Computed values

- Zr<sub>3</sub>GeO<sub>8</sub> [I-42m, no. 121], at a pressure of 3 GPa: HSE06 volume change -1.320 %
- HgPbSSe [P2/m], at 6 GPa: PBEsol (remark: doubtful: the reference from which the result counts may be unsound) volume change -33.39 %
- YFeB [P4/nmm], at 16 GPa: PBEsol volume change -18.42 %
- Ge<sub>3</sub>Bi<sub>2</sub>Se<sub>6</sub> [R3m, no. 160], at a pressure of 0.5 GPa: r²SCAN+rVV10 volume change -1.575 %
- Li<sub>2</sub>AgAsI<sub>6</sub> [R-3, no. 148], at a pressure of 2 GPa: HSE06 volume change -8.161 %
- FeN<sub>3</sub>O<sub>3</sub>Br [P6<sub>3</sub>mc, no. 186], at a pressure of 3 GPa: HSE06+D3 volume change -16.30 %
- C<sub>2</sub>F<sub>6</sub>Se [P2<sub>1</sub>/m, no. 11], at a pressure of 4.5 GPa: HSE06+D3 (remark: doubtful: two programs disagree under rev-vdW-DF2) volume change -20.30 %
- HfV<sub>2</sub>WO<sub>10</sub> [P4, no. 75], at a pressure of 5 GPa: r2SCAN volume change -9.086 %
- Nb3ZnIn2 [P4/mmm], at 3 GPa: r2SCAN volume change -1.993 %
- C4F6 [R-3m], at 6 GPa: HSE06+D3 volume change -23.57 %
- HfPt<sub>2</sub>S<sub>2</sub>Se<sub>4</sub> [P3m1, no. 156], at a pressure of 0.5 GPa: HSE06+D3 volume change -2.240 %
- Ni2SSe2 [R-3m], at 1.5 GPa: r²SCAN+rVV10 volume change -1.917 %
- Ca<sub>2</sub>MnI<sub>6</sub> [P-31m, no. 162], at a pressure of 1 GPa: rev-vdW-DF2 volume change -5.454 %
- Ge<sub>3</sub>Sn<sub>4</sub>C<sub>3</sub> [R3m, no. 160], at a pressure of 5 GPa: r2SCAN volume change -5.994 %
- TlPbGeO<sub>3</sub>F [P-6m2, no. 187], at a pressure of 5 GPa: HSE06 volume change -9.154 %
- YCu<sub>2</sub>AlGa [I4mm, no. 107], at a pressure of 20 GPa: PBEsol volume change -13.54 %
- LaBi [P4/mmm, no. 123], at a pressure of 1.5 GPa: r2SCAN volume change -2.568 %
- C24H20O4 [P21/c], at 2 GPa: r²SCAN+D3(BJ) (remark: doubtful: two programs disagree under rVV10) volume change -10.45 %
- Ga<sub>2</sub>Al<sub>2</sub>Se<sub>3</sub>S [P3m1, no. 156], at a pressure of 1 GPa: r²SCAN+D3(BJ) volume change -3.101 %
- TeAs2 [P-3m1], at 1.5 GPa: r²SCAN+D3(BJ) volume change -3.295 %
- Mg2CuGaSe4 [I-4], at 2 GPa: HSE06 volume change -3.253 %
- FeCoPt [P63/mmc], at 1.5 GPa: PBEsol volume change -0.610 %
- 2H-WTe<sub>2</sub> [P6<sub>3</sub>/mmc, no. 194], at a pressure of 4 GPa: r²SCAN+rVV10 volume change -7.709 %
- Sc<sub>2</sub>C<sub>3</sub>N<sub>6</sub> [R-3c, no. 167], at a pressure of 10 GPa: HSE06 volume change -12.15 %
- SrZrTeO<sub>6</sub> [P312, no. 149], at a pressure of 6 GPa: HSE06 volume change -6.040 %
- Ti<sub>4</sub>RuFe<sub>3</sub> [I4/mmm, no. 139], at a pressure of 2 GPa: r2SCAN volume change -0.932 %
- 3R-TaSe<sub>2</sub> [R3m, no. 160], at a pressure of 6 GPa: r²SCAN+D3(BJ) volume change -9.549 %
- PbSrTi<sub>2</sub>O<sub>6</sub> [P4/mmm, no. 123], at a pressure of 6 GPa: r2SCAN volume change -2.913 %
- TaS<sub>2</sub> [R-3m, no. 166], at a pressure of 1 GPa: r²SCAN+D3(BJ) volume change -2.198 %
- Si<sub>9</sub>C<sub>7</sub> [P3m1, no. 156], at a pressure of 8 GPa: r²SCAN+rVV10 volume change -6.702 %
- HfFeAl<sub>5</sub> [P4/mmm, no. 123], at a pressure of 5 GPa: r2SCAN volume change -3.663 %
- Nb<sub>5</sub>Si<sub>3</sub> [I4/mcm, no. 140], at a pressure of 4 GPa: r2SCAN volume change -1.868 %